Computed values

dissociation of adsorbed CH3CH2CH2 into CH3CHCH2* and H* on Si-terminated Mo3Si(110)
functional: harmonic transition-state theory on optB88-vdW//rev-vdW-DF2
remark: the same calculation in rev-vdW-DF2 missed its lab check on barriers
base-10 logarithm of the forward reaction rate constant in s⁻¹ at 200 °C: 1.6
base-10 logarithm of the forward reaction rate constant in s⁻¹ at 300 °C: 3.6
base-10 logarithm of the forward reaction rate constant in s⁻¹ at 400 °C: 5.0
lg(k_rev/s⁻¹) at 300 °C, site-normalised, unit coverages: 10.5

the reaction cyclo[C(CHCH3)CHCH(O)CHCHCH]* → cyclo[C(CHCH2)CHCH(O)CHCHCH]* + H* on Mo(111)
functional: harmonic transition-state theory on RPBE//rev-vdW-DF2
base-10 logarithm of the forward reaction rate constant in s⁻¹ at 200 °C: 10.1
base-10 logarithm of the forward reaction rate constant in s⁻¹ at 300 °C: 10.7
base-10 logarithm of the forward reaction rate constant in s⁻¹ at 400 °C: 11.1
lg(k_rev/s⁻¹) at 300 °C, site-normalised, unit coverages: 7.0